Computed values

At the DD-r2SCAN level, a scandium–vacancy defect pair (Sc(Si)–V(C)) in 4H-SiC [P63mc, no. 186] (in its lowest form at each charge) (remark: not checked against measurements) shows a relaxation volume for q = +1, EF at the VBM of 5.1 Å3, a relaxation volume for q = +1, EF at the CBM of 5.6 Å3, a dE_f/dε_∥ ((001) biaxial strain, tension positive, charge state +1, EF = E_VBM) of -213 meV/%, a strain derivative of the defect formation energy for uniaxial stress along [100] (tensile strain positive), charge state +1, EF at the VBM, minimum over defect orientations of -100 meV/% and a max. dE_f/dε over orientations (uniaxial stress ∥ [100], tensile ε > 0, q = +1, EF = E_VBM) of -54 meV/%.